Task: estimate the r2SCAN+rVV10 result for silicon at the gallium position (Si_{Ga}) in GaAlSb2 (space group P-4m2) (alloy with an ordered atomic arrangement).
Answer: Bader charge of the Si atom in charge state +1 0.22 e

Q: What does r2SCAN+rVV10 give for silicon at the lead position (Si_{Pb}) in rock-salt lead monoselenide?
A: The Bader charge of the Si atom in charge state +2 is 2.18 e and the Bader charge of the Si atom in charge state 0 is 0.85 e.

Q: What does r2SCAN+rVV10 give for silicon at the germanium position (Si_{Ge}) in Ge4Se3S (space group P-1) (ordered alloy, host site 2i (neighbors: 1 × S, 2 × Se, ⟨d⟩ = 2.53 Å))?
A: The Bader charge of the Si atom in charge state 0 is 1.08 e.

Q: What does r²SCAN give for Si on Mg's site in MgZn7Se8 (space group F-43m) (an ordered alloy) (remark: this charge state isn't settled)?
A: The Bader charge of the Si atom in charge state +2 is 2.12 e and the Bader charge of the Si atom in charge state 0 is 0.90 e.

Task: estimate the LAK result for Si-for-Ti substitution in amorphous HfO2 and amorphous SiO2 sandwiched between TiN(001) electrodes with 1.7 extra O per nm² (in the electrode's outer plane at interface 1 (with the amorphous HfO2), at a site bonded to 5 N + 1 O, 8.6×10¹³ per cm²) (remark: one site in one model).
Answer: Bader charge on Si 3.16 e

Task: estimate the r²SCAN result for silicon in an interstitial position (Si_{i}) in monoclinic hafnium dioxide.
Answer: Bader charge of the Si atom in charge state -2 -0.26 e